Calculated properties

Ca$_2$Ga$_3$Pd$_4$Si (No. 115) by r2SCAN -> ΔE$_f$ -0.74 eV per atom
Ga$_6$SSe$_5$ (No. 8) by HSE06+D3(BJ) -> computed E$_{gap}$ 1.97 eV
Mo$_2$Se$_4$Te$_2$W (No. 8), 2D sheet, 1 layer by rev-vdW-DF2 (remark: doubtful) -> E$_{vac}$ − E$_{VBM}$ 5.58 eV
monoclinic Co$_2$NiSe$_4$ by r2SCAN -> ΔE$_f$ -0.32 eV per atom
ordered Mg$_{0.5}$Zn$_{0.5}$S (No. 156), (11-20) slab, 3.9 Å film by HSE12 -> E$_{vac}$ − E$_{VBM}$ 7.45 eV
InGa4N5 (Imm2) by GW (G₀W₀@r2SCAN) -> computed largest energy gap near the Fermi level 2.053 eV, computed energy separation between the highest filled and lowest empty states 2.053 eV [experimental value: In0.20Ga0.80N (alloy, P63mc): band gap = 2.4 eV (film, 298 K, n-type, corrected for Fermi energy using interpolated electron mass, resonant Raman scattering)]
Co$_8$Nb (No. 71) by PBEsol -> magnetic moment 1.08 μB per atom
AsMnPdPt$_4$ (No. 123) by r2SCAN+rVV10 -> DOS within ~0.4 eV of E$_F$ 0.369 states/eV per atom, spin polarisation near the Fermi level 23.84 %, maximum spin magnetic moment on a single atom 4.261 μ_B
y-yttrium disilicate, iron at the silicon position (site 1 of 2), 1 in 8 by PBEsol+U -> total spin moment m$_s$ of the cell 4 μ_B, maximum spin magnetic moment on a single atom 3.284 μ_B
GeBi2S4 (R-3m) by HSE06 -> computed E$_{gap}$ 1.21 eV
Ba$_2$Se$_3$ (No. 2), (010) slab, 14.7 Å film by r2SCAN+SOC -> electron affinity (EA) 1.80 eV
Ta2Nb (P-3m1), (10-10) surface, 4.0 Å film by LDA (VWN) (remark: doubtful: it includes the strain energy of another functional's geometry) -> surface energy 2.99 J/m²
Ir$_4$Sn$_3$Sr$_2$Zn (No. 115), neutral iridium antisite on the tin site (4-fold site), 30-atom cell by rev-vdW-DF2 -> DOS within ~0.4 eV of E$_F$ 0.494 states/eV per atom
Mg$_2$O$_4$SnZn (No. 6) by HSE06 -> lattice constant a 5.469 Å, lattice constant b 3.337 Å, c-axis lattice parameter 5.933 Å
Al$_2$SrTe$_4$ (No. 66) by HSE06 -> computed largest energy gap near the Fermi level 2.271 eV, computed energy separation between the highest filled and lowest empty states 2.271 eV
CdO$_2$Sn (No. 6), neutral cadmium-site vacancy (site 3 of 3), 24-atom cell by r2SCAN+rVV10 -> average nearest-neighbor outward relaxation at the defect site 0.514 Å, maximum change in position of a host atom 1.024 Å
In$_5$Pd$_{11}$ (No. 10), neutral palladium-site vacancy (site 6 of 7), 32-atom cell, In-rich by PET-OMAD-S (machine-learned potential) -> formation enthalpy 0.59 eV
Co$_2$GeZn (No. 123), (110) slab, 8.0 Å film by HISS -> computed E$_{gap}$ 0.00 eV
Cs2PtF6 (P-3m1) by HSEsol -> computed lowest direct bandgap 4.913 eV
Nb$_7$RuTa (No. 44) by PET-OMat-S (machine-learned potential) -> cell volume per atom 17.7 A^3/atom
BiCa$_2$InN (No. 123), neutral calcium antisite on the indium site, 30-atom cell by HSE06 -> DOS within ~0.4 eV of E$_F$ 0.137 states/eV per atom
NiSiTa (No. 166) by PBEsol (remark: without LO-TO splitting) -> maximum zone-center phonon frequency (no LO-TO splitting) 351 cm⁻¹
AlCuSeTe (No. 24), neutral copper-site vacancy, 32-atom cell, from the pure elements by r2SCAN -> formation enthalpy 0.37 eV
As$_2$LaLi$_3$ (No. 164), (10-10) slab, 7.5 Å film by HSE12s -> E$_{vac}$ − E$_{VBM}$ 4.02 eV
Pb2Sn2S3Te (Amm2) by r2SCAN+rVV10 -> cell volume per atom 26.7 A^3/atom
USi (Pnma), (010) surface, 3.5 Å film by BEEF-vdW -> magnetic moment 1.50 μB per atom
Cd$_5$Se$_5$TeZn (No. 25), thallium at the cadmium position (site 5 of 5), 1 in 10 by SevenNet-l3i5+D3(BJ) (machine-learned potential) -> substitution energy 0.80 eV
MnCoGa (I4mm), (100) surface, 5.9 Å film by HSE06 -> DOS within ~0.2 eV of E$_F$ 0.276 states/eV per atom, spin polarisation near the Fermi level 13.79 %, maximum spin magnetic moment on a single atom 4.136 μ_B
La$_3$Y$_2$, (10-11)-cut slab, about 9 Å thick ({733} on the underlying cubic axes), with Lu for the outermost Y by HSE06 -> computed E$_{gap}$ 0.00 eV
HKPd (No. 63), (100) slab, 8.2 Å film by r2SCAN+SOC (remark: doubtful: it includes the strain energy of another functional's geometry) -> surface energy 0.35 J/m²
ZnGa$_2$S$_4$ (zinc thiogallate) (No. 111), gold at the zinc position, 1 in 4 by r2SCAN -> computed largest energy gap near the Fermi level 1.924 eV, computed energy separation between the highest filled and lowest empty states 0.000 eV
InAl3B2P6 (P1), neutral P vacancy (site 1 of 6), 24-atom cell by r2SCAN -> computed energy separation between the highest filled and lowest empty states 0.000 eV